{"compound": "VS2Br2", "space_group": "C2/m", "method": "r2SCAN+rVV10", "nearest neighbours (S–S) [Å]": 1.99, "nearest neighbours (V–S) [Å]": 2.40, "nearest neighbours (V–Br) [Å]": 2.61}